DFT results

Formula & Space group & Theory & Main Raman peak position [1/cm] & Integrated intensity of the strongest Raman line as a percentage of the total & Raman scattering efficiency S of the strongest mode [×10⁻⁹ per cm per sr] & Raman scattering efficiency integrated over the whole spectrum [×10⁻⁹ per cm per sr] & ⟨ε∞⟩ & measured \\
\hline
InNbTe2O8 & Pca21 & r2SCAN & 630 & 14 & 610 & 4500 & 4.86 & - \\
AlGa2AsSe3 & Cm & r2SCAN+rVV10 and r2SCAN & 119 & 32 & 1900 & 6100 & 7.32 & - \\
wurtz-kesterite SnCdAg2S4 & - & r2SCAN+rVV10 and r2SCAN & 335 & 39 & 6700 & 17000 & 6.60 & - \\
YAgMgF6 & P42nm & r2SCAN & 214 & 19 & 4.4 & 23 & 2.26 & - \\
LiErSe2 & R-3m & r2SCAN & 174 & 67 & 520 & 770 & 6.03 & - \\
Bi2Sr6O11 & P1 & r2SCAN & 620 & 20 & 390 & 2000 & 3.85 & - \\
BeCd4S5 & I-4 & r2SCAN & 318 & 32 & 330 & 1000 & 5.45 & - \\
bixbyite Lu2O3 & - & r2SCAN & 393 & 64 & 95 & 150 & 3.87 & electronic permittivity = 4 \\
Pb3Mg3(TeO6)(PO4)2 & P321 & r2SCAN & 90 & 26 & 100 & 400 & 3.42 & - \\
double perovskite DyBa2SbO6 & - & r2SCAN & 764 & 55 & 92 & 170 & 3.97 & - \\
β-GaTe & - & r2SCAN+rVV10 and r2SCAN & 103 & 94 & 9500 & 10000 & 8.43 & GaTe (C2/m): electronic permittivity = 6.2 \\
PtGeSe & Pca21 & r2SCAN & 225 & 11 & 1500 & 14000 & 19.15 & - \\
sulvanite NbCu3S4 & P-43m & r2SCAN & 411 & 50 & 1900 & 3800 & 6.12 & - \\
Sn2Ba3 & P43212 & r2SCAN & 82 & 27 & 32000 & 120000 & 18.80 & - \\
ZnSrPF & P4/nmm & r2SCAN & 234 & 28 & 200 & 730 & 6.24 & - \\
PbCsF3 & R3c & r2SCAN & 159 & 20 & 69 & 340 & 2.78 & - \\
AlNb3(AsO4)6 & R3 & r2SCAN & 815 & 13 & 110 & 860 & 3.39 & - \\
CuBe2GaS4 & I-42m & r2SCAN & 366 & 40 & 860 & 2100 & 5.99 & - \\
SnCaTeO6 & P312 & r2SCAN & 686 & 62 & 210 & 340 & 3.35 & - \\
ZnCdMg2O4 & I-42m & r2SCAN & 485 & 53 & 86 & 160 & 3.69 & - \\
Sr2B5O9(OH)·H2O & P1 & r2SCAN & 3786 & 7 & 6.3 & 94 & 2.64 & - \\
ScAgCaF6 & P42nm & r2SCAN & 515 & 26 & 13 & 52 & 2.31 & - \\
Ga3Pb3SbSi2O14 & P321 & r2SCAN & 577 & 11 & 36 & 320 & 3.93 & - \\
NaAlMo2O8 & C2/c & r2SCAN & 987 & 32 & 230 & 730 & 3.14 & - \\
Ga3AsS3 & Cm & r2SCAN & 201 & 30 & 900 & 3100 & 6.55 & - \\
SnSr2S4 & Ama2 & r2SCAN+rVV10 and r2SCAN & 338 & 41 & 1400 & 3400 & 4.82 & - \\
Be3ZnRbF9 & P-6c2 & r2SCAN & 421 & 22 & 2.4 & 11 & 1.88 & - \\
double perovskite NdSr2SbO6 & - & r2SCAN & 718 & 31 & 100 & 320 & 3.78 & - \\
AlCo2Nb2Sb & I-42d & r2SCAN & 248 & 39 & 7700 & 20000 & 22.19 & - \\
Ba5OSe4 & I4 & r2SCAN+rVV10 and r2SCAN & 82 & 33 & 76 & 230 & 4.71 & - \\
Ag2La2O2TeSe & P4mm & r2SCAN & 74 & 41 & 960 & 2400 & 7.10 & - \\
KNiIO6 & P312 & r2SCAN & 600 & 40 & 1600 & 4000 & 4.36 & - \\